HSE predicts that the Li–Al complex (Li_Ga–Al_Ga) in β-Ga2O3 (charge +1, spin 3/2, on the Ga site with 4 O at a mean 1.84 Å and the Ga site with 6 O at a mean 2.00 Å, about C1 symmetry, nucleus: O with 1 Al at 1.94 Å, 1 Li at 1.94 Å and 1 Ga at 2.05 Å, with the most spin) (remark: the ground state is unsure) has a net p spin on the atom (in its PAW sphere) of 0.719 electrons.
HSE predicts that a substitutional Os impurity at the Al site (Os_Al) in alpha-Al2O3 (charge +3, spin 1, about C1 symmetry, nucleus: Al with 6 O at 1.79 to 2.10 Å, 2.92 Å from the atom with the most spin) has a quadrupole coupling eQVzz/h of ²⁷Al of -4.34 MHz, a field-gradient asymmetry η of 0.43, a net spin on the atom (in its Voronoi cell) of 0.004 electrons, a net s spin on the atom (in its PAW sphere) of 0.002 electrons and a net p spin on the atom (in its PAW sphere) of 0.002 electrons.
RPBE//r2SCAN+rVV10 gives the reaction O-H* + BCl3 + MeNH2 → O-BCl2* + MeNH2·HCl (first ligand exchange) on α-cristobalite SiO2(101) surface with 4.9 single silanol groups/nm² (simulation cell of area 1.63 nm²) (remark: r2SCAN+rVV10 missed its lab check on barriers; a barrierless path may exist; a higher saddle may lie on the way; the saddle covers only a later part of the step) an activation barrier (from the start of the path) of 0.14 eV, a transition-state energy (relative to the separated reactants) of -1.06 eV and an overall barrier (largest rise from any state to a later one, desorption included) of 0.58 eV.
r2SCAN+rVV10 predicts that the reaction Hf(NH2)4* → Hf vacancy + Hf(NH2)4(g) at a top Hf atom (originally bonded to 4 O and 3 Cl) on chlorinated monoclinic HfO2(-111) surface at a Cl coverage of 9.2 nm⁻² (cell area 1.31 nm²) (remark: not checked against measurements; includes the strain of a crowded layer; may include a rearrangement of the surface) has a desorption energy of the etch product of 4.63 eV.
GGA-PBEsol predicts that ordered Ag-for-Ru substitution (1 per 16 Ru sites) in Ru (space group P6_3/mmc) (neutral Ru15Ag supercell, space group P-6m2, uniaxial tension along [0001], all other stress components relaxed) has a true tensile stress (at 1% tensile strain) of 5.23 GPa, a true tensile stress (at 2.5% tensile strain) of 12.5 GPa, a true tensile stress (at 5% tensile strain) of 22.8 GPa, a true tensile stress (at 7.5% tensile strain) of 30.5 GPa, a true tensile stress (at 10% tensile strain) of 33.7 GPa and a true tensile stress (at 12.5% tensile strain) of 34.7 GPa.
B3LYP-D4/C-PCM with no outer waters predicts that the aqueous [Ti(H2PO4)(OH)(H2O)4]⁺ ion (octahedral, doublet, ligand bound by 1 phosphoryl O, protonated at phosphoryl O ×2; ligand, in any protonation state: phosphate) has a O-H bond length of the most positive H of 0.973 Å, a zero-point energy of 391.5 kJ/mol and a coordination number of Ti of 6.
rev-vdW-DF2//r2SCAN+rVV10 predicts that the reaction NH2* + N2H4 → NHNH2* + NH3 (surface group's replacement) on amorphous Si2N2O with 1.7 NH2, 3.4 OH and 3.4 NH per nm² (simulation cell of area 1.18 nm²) (remark: not checked against measurements; its edge-sharing tetrahedra may be unusually reactive; one patch of a glass that a learned potential made) has a reaction energy (from the separated reactants to the separated products) of -0.13 eV, a reaction energy (from the separated reactants to the adsorbed products, before desorption) of -0.62 eV and a desorption energy of the gaseous product of 0.49 eV.
r2SCAN on r2SCAN+rVV10 geometries predicts that the reaction Si-O + H2 → Si-H + H-O of one molecule with one Si-O bond in non-crystalline SiOₓ of composition x = 1.75 (Si40O70 cell) (at one Si–O–Si linkage of 139°, 1.63 Å breaking bond selected for a low-energy final state, target Si bonded to 4 O, leaving O to 2 Si) (remark: the same calculation in r2SCAN+rVV10 missed its lab check on reaction energies; the glass is a bond-switching model) has a reaction energy (from the free gas and the empty glass, negative if favourable) of 0.49 eV.